DFT results

We ran RPBE//r2SCAN+rVV10 on the reaction Al(hfac)2* + F* → Al vacancy + AlF(hfac)2(g) at a top Al atom (originally bonded to 5 F) on amorphous AlF3 (1.39 nm² cell) (remark: not checked against measurements; crowded by its periodic images; one site of one small amorphous model) and found that its energy required for desorption of the etch product is 0.87 eV.
We ran r2SCAN+rVV10 on the reaction Zr(hfac)* + 3 F* → ZrF3(hfac)(g) at the added Zr atom (originally bonded to 6 F) on β-ZrF4(100) bearing one additional ZrF4 unit (1.54 nm² cell) (remark: not checked against measurements) and found that its energy required for desorption of the etch product is 2.51 eV.
When the reaction Zr(hfac)2* + 2 F* → Zr vacancy + ZrF2(hfac)2(g) at a top Zr atom (originally bonded to 6 F) on ZrF4(100) in the β phase (1.54 nm² cell) is calculated with rev-vdW-DF2//r2SCAN+rVV10 (remark: not checked against measurements; crowded by its periodic images), the energy required for desorption of the etch product is 2.39 eV.
When the reaction RhCl2(CO)* → RhCl2(CO)(g) at the added Rh atom (originally bonded to 3 Rh) on Rh(111) with one atom added on the surface (1.55 nm² cell) is calculated with rev-vdW-DF2//r2SCAN+rVV10 (remark: not checked against measurements; a state may be metastable; its electronic state is in doubt; r2SCAN+rVV10's magnetism here may be an artefact), the energy required for desorption of the etch product is 4.00 eV.